Task: estimate the DFT (r2SCAN) result for Sc$_{5}$Hf$_{5}$Ge$_{6}$ [Amm2].
Answer: crystallographic density D$_{x}$ 8.40 g cm⁻³, energy above the convex hull of competing phases 23 meV atom⁻¹, cohesive energy of the solid 5.51 eV atom⁻¹ and DOS at E$_{F}$ 0.39 per eV per atom

Q: What does DFT (r2SCAN) give for LiEr$_{4}$Ge$_{4}$ [Pnma]?
A: The average volume per atom is 21.7 A^3/atom.

Task: estimate the hybrid DFT (HSE06) result for AgHg$_{2}$SbF$_{6}$ [P$\bar{3}$1m].
Answer: theoretical E$_{g}$ 0.00 eV

Task: estimate the DFT-PBEsol result for Pd7Te [Fm-3m].
Answer: shear modulus 36 GPa and elastic modulus 102 GPa

Q: What does r²SCAN+rVV10 give for Te$_{2}$O$_{5}$ [P2$_{1}$]?
A: The formation energy from the elements is -1.06 eV atom⁻¹.

Task: estimate the DFT (r2SCAN) result for a ZrFe$_{3}$(10$\bar{1}$3) slab [P6$_{3}$/mmc].
Answer: surface energy per unit area 2.45 J m-2

Task: estimate the HSE06 with spin-orbit coupling result for Si2Te [R-3m].
Answer: SOC-included electronic gap at the HSE06 level 0.00 eV and HSE06 topologically non-trivial gap 0.00 eV

Task: estimate the r²SCANh result for Ag$_{2}$InGaO$_{4}$ [P$\bar{3}$m1].
Answer: magnetic moment 0.00 μB/atom

Task: estimate the r²SCAN+rVV10 result for a BaP$_{4}$Te$_{2}$(1 0 0) slab [Pnma].
Answer: surface energy per unit area 0.42 J m-2

Q: What does r²SCAN+U give for BaMo$_{4}$O$_{8}$(PO$_{4}$)$_{2}$ [I$\bar{4}$2m]?
A: The crystallographic density D$_{x}$ is 4.43 g cm⁻³.

Q: What does r²SCAN+U give for CuGeO$_{3}$ [P2$_{1}$/c]?
A: The crystallographic density D$_{x}$ is 5.98 g cm⁻³ and the energy above the convex hull of competing phases is 61 meV atom⁻¹.
Experiment gives CuGeO3 (Pmma) a density of 5.1 g/cm³ (300 K).

Task: estimate the G0W0 from r²SCAN, with spin-orbit coupling where it matters, at 300 K result for AgCdInS$_{3}$ [C222$_{1}$] (start: r²SCAN, carriers: holes).
Answer: hole DOS effective mass (G0W0) 1.20 m_0